Computed values

compound & symmetry & theory & lowest optical phonon at the zone centre (negative if imaginary) [cm⁻¹] \\
\hline
BiSbSe2Te & R3m & PET-OMat-S+D3(BJ) (machine-learned potential) & 48.68 \\